hydroxylated monoclinic HfO2 (001) facet with 7.6 μ-OH groups per nm², surface Hf atom (bonded to 6 O, and to N of the adsorbate; 1.1 Å below the adsorbate-free surface's top heavy atom; one of 2 alike) beside the adsorbed product of the step O-H* + Ta(NMe2)5 → O-Ta(NMe2)4* + HNMe2, coverage 0.95 per nm² by r2SCAN on r2SCAN+rVV10 geometries (remark: the product may have lower forms) => Bader charge of Hf (ground state) 2.61 e, Bader charge of Hf (with the core hole, counting its charge) 2.73 e, range of the initial-state Hf 4f7/2 shifts over the like atoms (highest less lowest) 0.13 eV